Computed values

Calculations on the (110) surface of MgGe2O5 [Cmcm] with r2SCAN meta-GGA yield an E_vac − E_VBM of 7.12 eV.

Calculations on a TiGeO4(01-12) slab [P3_121, no. 152] with r2SCAN meta-GGA yield an E_vac − E_VBM of 8.13 eV.